[DFT (r2SCAN)] Mn2BC2 (I4/mmm, #139): net magnetic moment = 0.00 μB per atom
[DFT (r2SCAN)] Li2BeF4 (I-42d, #122): net magnetic moment = 0.00 μB per atom
[PBE0] K2LiScSb2 (P-4m2, #115): net magnetic moment = 0.00 μB per atom
[DFT (r2SCAN)] Mn3Co4 (R-3, #148): net magnetic moment = 2.16 μB per atom
[DFT (r2SCAN)] BaMnPb (P4/nmm): net magnetic moment = 0.00 μB per atom
[r²SCAN+D4] C8H6O4S2 (P-1, #2): net magnetic moment = 0.00 μB per atom
[DFT-PBE] Nd2O2Te (P-3m1, #164) (remark: 4f moments left out): net magnetic moment = 0.00 μB per atom
[DFT (r2SCAN)] BaBe2(BO3)2 (Fddd, #70): net magnetic moment = 0.00 μB per atom
[DFT (r2SCAN)] KCaRhH6 (F-43m, #216): net magnetic moment = 0.00 μB per atom
[DFT-PBE] CrF2 (C2/m, #12): net magnetic moment = 0.00 μB per atom
[DFT (r2SCAN)] BaTaSbO6 (P-6c2): net magnetic moment = 0.00 μB per atom
[r²SCAN+U] Sr3Co3O8 (P-3m1): net magnetic moment = 0.50 μB per atom
[DFT-PBE] NiTi2S4 (C2/m, #12): net magnetic moment = 0.00 μB per atom
[DFT (r2SCAN)] BaMo3O3N2 (P-4m2, #115): net magnetic moment = 0.00 μB per atom
[r²SCAN+rVV10] Zn(OH)F (Pmn21): net magnetic moment = 0.00 μB per atom
[DFT (r2SCAN)] double perovskite Sr2FeIrO6 (C2/m, #12): net magnetic moment = 0.70 μB per atom